crystal & space group & functional & atomic volume [Å^3/atom] \\
\hline
Fe$_2$MgCsI$_8$ & P1 & r2SCAN+U+rVV10 & 38.9 \\
Ir$_2$FeCr & Pmm2 & DFT (r2SCAN) & 13.3 \\
AuAg$_2$Mn & I$\bar{4}$m2 & DFT (r2SCAN) & 16.9 \\
ReS2O9Cl & P-1 & r2SCAN+rVV10 & 14.8 \\
TcRb$_2$CsCl$_8$ & P2/m & r2SCAN+rVV10 & 28.9 \\
PuHg$_3$S$_2$Cl$_6$ & C2/m & r2SCAN+rVV10 & 27.1 \\
MoNbTa$_2$S$_8$ & Pmm2 & r2SCAN+rVV10 & 19.4 \\
Ra(OH)Br·2H$_2$O & P4/nmm & r2SCAN+rVV10 & 12.6 \\